Computed values

Cl_O in amorphous In-Ga-Zn-O (In:Ga:Zn = 1:2:1), former O site (originally Ga/Ga/In/Zn neighbors at 1.84/1.93/2.10/2.30 Å), E_F at CB edge, vs. 1/2 Cl2 and 1/2 O2 by r2SCAN (remark: a learned potential made the glass; not checked against measurements; one site in one model; includes a lasting rearrangement of the glass) -> formation energy (charge +1) 1.98 eV
one extra H2O molecule (intact or dissociated into two OH groups) in amorphous In-Ga-Zn-O (In:Ga:Zn = 1:3:2), at a site beside a void where it rests at charge 0 as two hydroxyls, with O bonded to Ga at 1.94 Å, In at 2.32 Å, and O bonded to Ga at 1.89 Å, In at 2.17 Å, Fermi level at the conduction band minimum, against water vapour by r2SCAN (remark: a learned potential made the glass; not checked against measurements, and a related check on crystals missed; without dispersion; one site in one model) -> formation energy (charge 0) -0.79 eV
H adsorbed on the Ni/Si-terminated NiSi(111) surface with 2.6 preadsorbed Si atoms per nm², slab cell with a surface area of 1.16 nm² by RPBE//rev-vdW-DF2 (remark: the same calculation in rev-vdW-DF2 missed its lab check on clean surfaces) -> formation energy (against H2(g)) -0.29 eV, change in adsorption energy from the clean surface (positive if weaker) 0.24 eV
an O vacancy holding two H in amorphous In-Zn oxide (In:Zn = 1:5), mean over sites, Fermi level at the conduction band minimum, against ½O2 and ½H2 by r2SCAN (remark: a learned potential made the glass; not checked against measurements) -> formation energy (charge +2) 2.04 eV, formation energy (charge 0) 3.49 eV
Co(PF3)4 surface species on a CoSi2(111) slab with silicon termination by optB88-vdW//rev-vdW-DF2 (remark: the same calculation in rev-vdW-DF2 missed its lab check; the surface itself rearranges) -> formation energy (against Co(s), HF(g), PH3(g) and H2(g)) -8.43 eV
an interstitial O2 molecule in amorphous In-Ga-Zn oxide (In:Ga:Zn = 4:2:3), at a site beside a void where it rests at charge 0 as a triplet O2 molecule, with O bonded to no metal, and O bonded to In at 2.58 Å, Fermi level at the conduction band minimum, against O2 gas by r2SCAN (remark: a learned potential made the glass; not checked against measurements, and a related check on crystals missed; without dispersion; one site in one model) -> formation energy (charge 0) 0.93 eV, formation energy (charge -1) 0.30 eV, formation energy (charge -2) -0.15 eV
single H trapped at an O vacancy in amorphous In–Zn–O with an In:Zn cation ratio of 5:1, mean over sites, Fermi level at the conduction band minimum, against ½O2 and ½H2 by DD-PBE0 (remark: a learned potential made the glass; not checked against measurements) -> formation energy (charge +1) 2.70 eV
interstitial O in amorphous In-Ga-Zn oxide (In:Ga:Zn = 2:1:3), at a site where it rests at charge 0 as a peroxide ion, with O bonded to Zn at 1.95 Å, Zn at 1.97 Å, Zn at 2.43 Å, and O bonded to Zn at 1.95 Å, In at 2.22 Å, Fermi level at the conduction band minimum, against ½O2 by HSE06 (relaxed in HSE06) (remark: a learned potential made the glass; not checked against measurements, and a related check on crystals missed; one site in one model; a lower form of another sort isn't counted) -> formation energy (charge -1) 0.83 eV